Within GGA-PBEsol, cobalt metagermanate in R32, No. 155 is found to have a frequency of the lowest Γ-point optical mode (negative values denote imaginary frequencies) of 152.7 1/cm.
Within MACE-MPA-0 (machine-learned potential), InPtAu6 in I4/mmm, No. 139 is found to have a frequency of the lowest Γ-point optical mode (negative values denote imaginary frequencies) of 42.65 1/cm.
Within PET-MAD-S 1.6+D3(BJ) (machine-learned potential), SiH3BrClF in Pnma, No. 62 is found to have a frequency of the lowest Γ-point optical mode (negative values denote imaginary frequencies) of 18.74 1/cm.
FePtNi14 in Amm2, No. 38 was studied in MACE-MPA-0 (machine-learned potential), where its frequency of the lowest Γ-point optical mode (negative values denote imaginary frequencies) equals 89.97 1/cm.
Within GGA-PBEsol, BaTiH4 in R-3m is found to have a frequency of the lowest Γ-point optical mode (negative values denote imaginary frequencies) of 94.55 1/cm.
Ba2Mo2PO5 in P4/mmm, No. 123 was studied in HSE, where its frequency of the lowest Γ-point optical mode (negative values denote imaginary frequencies) equals -36.27 1/cm.
Within MACE-MPA-0 (machine-learned potential), Co5Ru4Ni in P3m1 is found to have a frequency of the lowest Γ-point optical mode (negative values denote imaginary frequencies) of 46.48 1/cm.
Within SevenNet-0 (machine-learned potential), CoAg2CuIn2 in P3m1, No. 156 is found to have a frequency of the lowest Γ-point optical mode (negative values denote imaginary frequencies) of 35.02 1/cm.
Within MACE-MPA-0 (machine-learned potential), Bi2RuCoO6 in C2/m is found to have a frequency of the lowest Γ-point optical mode (negative values denote imaginary frequencies) of -143.4 1/cm.
Within GGA-PBEsol, AgHg2GaTe4 in I-42m, No. 121 is found to have a frequency of the lowest Γ-point optical mode (negative values denote imaginary frequencies) of 25.03 1/cm.
C20H8S2 in P21/c, No. 14 (external pressure of 1.5 GPa) was studied in r2SCAN+D3(BJ), where its frequency of the lowest Γ-point optical mode (negative values denote imaginary frequencies) equals 47.36 1/cm.
ordered CdBe2Se1.5Te1.5 in P3m1, No. 156 was studied in r²SCAN, where its frequency of the lowest Γ-point optical mode (negative values denote imaginary frequencies) equals 25.93 1/cm.
Within HSE, MgLa2Cu3Al4 in P-4m2 is found to have a frequency of the lowest Γ-point optical mode (negative values denote imaginary frequencies) of 83.87 1/cm.
C36H30Te6 in P-1, No. 2 was studied in rVV10, where its frequency of the lowest Γ-point optical mode (negative values denote imaginary frequencies) equals 16.11 1/cm.
Within PET-MAD-S 1.6 (machine-learned potential), ZnSnSe in P3m1, No. 156 is found to have a frequency of the lowest Γ-point optical mode (negative values denote imaginary frequencies) of 22.59 1/cm.
Nb4Ga3 in P6/mmm, No. 191 was studied in GGA-PBEsol, where its frequency of the lowest Γ-point optical mode (negative values denote imaginary frequencies) equals 82.82 1/cm.
ScW5 in C2/m was studied in MACE-MPA-0 (machine-learned potential), where its frequency of the lowest Γ-point optical mode (negative values denote imaginary frequencies) equals 120.4 1/cm.
Co3Zn2Sn in P-3m1 was studied in PET-OMat-S (machine-learned potential), where its frequency of the lowest Γ-point optical mode (negative values denote imaginary frequencies) equals 126.6 1/cm.
C6H5FN2S2 in P21/c, No. 14 was studied in rVV10, where its frequency of the lowest Γ-point optical mode (negative values denote imaginary frequencies) equals 19.54 1/cm.
Within GGA-PBEsol, BaAlGeH in P3m1, No. 156 (uniaxially strained by +0.5% along [0001]) is found to have a frequency of the lowest Γ-point optical mode (negative values denote imaginary frequencies) of 108.6 1/cm.
Ba2ScBiO6 in Fm-3m, No. 225 was studied in GGA-PBEsol, where its frequency of the lowest Γ-point optical mode (negative values denote imaginary frequencies) equals -70.71 1/cm.
Within MACE-MPA-0 (machine-learned potential), KHf2PbS6 in C2/c, No. 15 is found to have a frequency of the lowest Γ-point optical mode (negative values denote imaginary frequencies) of 38.40 1/cm.
Within optB88-vdW, hexagonal tantalum diboride is found to have a frequency of the lowest Γ-point optical mode (negative values denote imaginary frequencies) of 387.6 1/cm.
carbon dioxide in P42/mnm, No. 136 (external pressure of 1 GPa) was studied in r2SCAN+D3(BJ), where its frequency of the lowest Γ-point optical mode (negative values denote imaginary frequencies) equals 118.2 1/cm.